## monoclinic Cu₂SeF [C2/m]
r²SCAN results
reflectance (450 nm): 13 %
reflectance (550 nm): 22 %
reflectance (633 nm): 34 %
reflectance (650 nm): 36 %

## rhombohedral Ba₃RhB₃O₉ [R3̄]
r²SCAN results
energy above hull: 0.0 meV/atom
cohesive energy: 6.14 eV/atom
density: 5.42 g/cm³